We ran r2SCAN on an O atom (bonded to 2 In and 2 Zn; 3.12 Å from the defect) at interstitial H (charge -1; as H on metal; nearest metals In at 1.9 Å, In at 2.1 Å, In at 2.8 Å, In at 2.8 Å and Zn at 2.9 Å) in low-density non-crystalline InGaZnO4 (mass density 4.75 g/cm³) (remark: not checked against measurements; a learned potential made the glass; the structure isn't a minimum in HSE06; usually not the lowest form at this charge; without the cell's charged background, about 0.2 eV higher per unit of positive charge; with the core hole its sign may differ) and found that its initial-state O 1s binding-energy shift (relative to its element's mean in the defect-free film) is -0.29 eV and its initial-state O 1s binding-energy shift (relative to the same atom without the defect) is -0.19 eV.